PET-OMat-S (machine-learned potential) run on GeO6Y2Zn (R-3, no. 148) (remark: without LO-TO splitting) finished: maximum zone-center phonon frequency (no LO-TO splitting) = 658 1/cm
HSE run on AlBaCd (I4/mmm, no. 139) (remark: without LO-TO splitting) finished: maximum zone-center phonon frequency (no LO-TO splitting) = 220 1/cm
r2SCAN+D3(BJ) run on Mo3S6Te2Ti (P3m1, no. 156), +3% (0001) biaxial strain, out-of-plane dimension fixed (remark: without LO-TO splitting) finished: maximum zone-center phonon frequency (no LO-TO splitting) = 423 1/cm
optB88-vdW run on NbO6ScSr2 (Fm-3m, no. 225) (remark: without LO-TO splitting) finished: maximum zone-center phonon frequency (no LO-TO splitting) = 840 1/cm